## COS (R3m)
HSE06+D3(BJ) results
theoretical band gap: 6.1 eV

## Ag9Li (#47)
PET-MAD-S 1.6 (machine-learned potential) results
energy of formation: 0.0 eV per atom

## HfCo4Al5 (#123)
OFR2 results
energy of formation: -0.5 eV per atom

## PtCu3 (#25)
HSE06 results
theoretical band gap: 0.0 eV
experiment: PtCu3 (disordered fcc (A1), Fm-3m): band gap 0 eV (metallic, no gap)

## SnReS3Se (#12)
r²SCAN+D3(BJ) results
density of states within about 0.4 eV of the Fermi level: 0.212 states/eV per atom

## C6H2B2Cl2O4 (P-1), at 6 GPa
HSE06+D3 results
longest distance from C to its first shell of neighbours: 1.387 Å
change in volume: -23.36 %

## LuN2 (#225)
PBEsol results
density: 9.111 g/cm³
mean distance to the nearest neighbour: 2.290 Å
lattice constant a: 5.289 Å
mean distance from the Lu site to its 8 nearest neighbours: 2.290 Å

## TaPd (#123)
HSE12s results
density of states within about 0.2 eV of the Fermi level: 0.601 states/eV per atom
mean Fermi velocity: 6.227 10⁵ m/s
shear modulus (Hill average): 73.75 GPa
Young's modulus (Hill average): 199.3 GPa
elastic constant C11: 394.9 GPa
elastic constant C12: 122.5 GPa

## Ba2CdIn7 (#115)
PET-OMAD-S (machine-learned potential) results
remark: without LO-TO splitting
top optical phonon: 163 cm⁻¹

## Sc5GaN6 (#12), (001) plane strained biaxially by +3%
PET-MAD-S 1.6 (machine-learned potential) results
volume: 12 Å³ per atom

## NaHgPS4 (#82)
HSE06 results
mean electron mass: 0.46 electron masses

## MgLa2SiSe6 (#148)
r2SCAN results
energy of formation: -1.4 eV per atom

## MgBeSi2As4 (#82)
PBEsol results
remark: without LO-TO splitting
top optical phonon: 479 cm⁻¹

## UGeO4 (#141)
PBEsol+SOC results
net moment: 0.3 μB per atom

## Ce2O2Cl5 (Cmmm)
GAM results
density of states within about 0.2 eV of the Fermi level: 0.749 states/eV per atom

## Ni6Ge2Si (P-62m)
PET-OMat-S (machine-learned potential) results
energy of formation: -0.4 eV per atom